Simulation summary

HfTi2Al5 (I4/mmm) | r²SCAN | formation energy: -0.46 eV/atom
Zr3AgGa3 (C2/m) | r²SCAN | interband ε2 (3 eV): 12 | interband ε2 (5 eV): 10
C17H15N2O3P (P-1) | r2SCAN+rVV10 | hole mass (at 9° from [1−10]): 34 m_e | hole mass (at 11° from [111]): 43 m_e
Ag2HfF6 (P42/mnm) | r²SCAN | mean Bader basin volume (Ag): 21.0 Å³ | mean Bader basin volume (Hf): 9.8 Å³ | mean Bader basin volume (F): 16.1 Å³
C6H20CoN2O12 (P-1) | r2SCAN+U+rVV10 | site moments (Co): 2.62 μB
C14H19NO (P21) | r2SCAN+rVV10 | formation energy: -0.15 eV/atom
Mg2ZrCo9 (R-3m) | r²SCAN | log moment slope with log volume: 0.72 | hydrostatic bulk modulus: 150 GPa
Sr2CuZn4Ga3 (P-4m2) | r²SCAN | electrons per atom (filled shells, Ga 4p): 3.3 | band centre from the Fermi level (filled shells, Ga 4p): -2.27 eV
Zn7GaAl4 (P-3m1) | r²SCAN | electrons per atom (filled shells, Al 3p): 2.7 | band centre from the Fermi level (filled shells, Al 3p): -4.58 eV
Li2Ba2BiP (P-6m2) | r2SCAN+rVV10 | mean Bader basin volume (Li): 4.3 Å³ | mean Bader basin volume (Ba): 30.0 Å³ | mean Bader basin volume (Bi): 58.3 Å³ | mean Bader basin volume (P): 47.8 Å³
Ca2LaIr2 (Immm) | r²SCAN | interband ε2 (3 eV): 13 | interband ε2 (5 eV): 6.9
Ni6RhIr (P-6m2) | r²SCAN | plasma frequency: 5.01 eV | rms Fermi velocity: 2.83 ×10⁵ m/s | resistivity times mean free path: 7.49 ×10⁻¹⁶ Ω m² | lowest plasma frequency: 4.84 eV | highest plasma frequency: 5.09 eV | resistivity times mean free path along best axis: 6.79 ×10⁻¹⁶ Ω m²
Ba3Ir2O7 (I4/mmm) | r²SCAN | unscreened plasma energy of free electrons: 2.68 eV | least unscreened plasma energy over polarisations: 0.18 eV | lowest plasmon: 1.35 eV | width of clear window above plasmon: 0.79 eV | sunlight absorbed by an opaque piece: 72 % | daylight through a 10 nm film: 81 %
Pr2Co12P7 (P-6) | r²SCAN | nearest neighbours (Co–P): 2.11 Å | nearest neighbours (Pr–P): 2.89 Å
Ca2Ni2In (Immm) | r²SCAN | interband ε2 (3 eV): 8.9 | interband ε2 (5 eV): 3.2
NbCoGa (P-62m) | r²SCAN | mean Bader basin volume (Nb): 14.2 Å³ | mean Bader basin volume (Co): 14.0 Å³ | mean Bader basin volume (Ga): 14.2 Å³